Simulation summary

CoCp2 adsorbed on fluorinated α-Al2O3(0001), with 15.3 bridging F per nm², coverage 0.73 per nm², intact by r2SCAN+rVV10 -> minimum nonbonded H(ads)···F(surf) distance 2.60 angstrom, largest change in Co–C bond distance upon adsorption 0.010 angstrom
BuOH adsorbed on amorphous SiO2 with 4.1 F per nm², coverage 0.69 per nm², intact by r2SCAN+rVV10 (remark: one small patch, and a learned potential made the glass; the surface is metastable, as it has a lower form) -> minimum nonbonded H(ads)···F(surf) distance 2.33 angstrom
Sn(NMe2)4 adsorbed on β-Si3N4(0001) with 6.0 F and 6.0 NH per nm², coverage 0.67 per nm², intact by r2SCAN+rVV10 -> minimum nonbonded H(ads)···F(surf) distance 2.29 angstrom, largest change in Sn–N bond distance upon adsorption 0.022 angstrom, largest change in C–N bond distance upon adsorption 0.012 angstrom